When Pb2BaTe2Se in Immm (on the lattice of SrPb2Te2Se) is calculated with AK13 (remark: doubtful), the average electron effective mass is 0.20 m₀. When Cd7S2Se2Te3 in C2/m is calculated with r2SCAN meta-GGA, the mass per unit volume is 6.735 g cm⁻³, the avg. NN distance rNN is 2.799 Å, the unit cell dimension a is 18.00 Å, the b is 4.055 Å, the c is 10.15 Å and the ∠(a, c) of the conventional cell is 112.1 °. We ran r2SCAN meta-GGA on VAu3S3Te in R3m and found that its atomic volume is 26 Å³ per atom. We ran AM05 on CsIBr6 in C2/m (remark: doubtful: it includes the strain energy of another functional's geometry) and found that its energy per atom referenced to the P-1 structure is 47.51 meV per atom.